{"formula": "amorphous In-Ga-Zn oxide (In:Ga:Zn = 2:1:2)", "case": "Zn atom (bonded to 5 O; 3.66 Å from the defect) at an O vacancy holding two H (charge 0; as two H on metals; the missing O was bonded to 2 In, 1 Ga and 1 Zn; nearest metals Zn at 1.9 Å, In at 2.2 Å, Ga at 2.3 Å, In at 2.6 Å and Zn at 3.1 Å)", "xc": "r²SCAN", "remark": "not checked against measurements; a learned potential made the glass; includes a lasting rearrangement of the glass; with the core hole its sign may differ", "initial-state Zn 1s binding energy relative to the average for zinc in the defect-free film [eV]": -0.01, "Zn 1s binding energy shift without final-state effects, relative to the same atom in the absence of the defect [eV]": 0.10}
{"formula": "dissociation of gaseous IrO into Ir and O atoms", "xc": "r2SCAN-D4//ωB97X-D3(BJ)", "remark": "not checked against measurements; includes a large, rough spin-orbit shift; a ground state's spin is unsure", "D_0 [eV]": 4.94}